Crystal, Case, Functional, Remark, Electron affinity χ [eV]
GaS, sheet, PBE, -, 3.93
PbI2, "sheet, -1% biaxial strain in its plane", PBE+D3(BJ), -, 3.68
ordered InTe0.25Se0.25S0.5, sheet, PBEsol+D3(BJ), doubtful, 4.34
ZrS2 (zirconium disulfide), sheet, HSE06@PBE, -, 4.80
CaCdCl4, "sheet, +3% uniaxial strain in its plane, at right angles to a shortest lattice vector, other dimensions held", PBE, -, 4.05
SnAs2Se4, "sheet, on the lattice of SnSc2Se4", HSE06, doubtful, 4.59
ordered Hf0.5Zr0.5Se3, sheet, PBEsol, doubtful, 5.02
BiSbTe3, "sheet, +0.75% biaxial strain in its plane", PBEsol, -, 4.51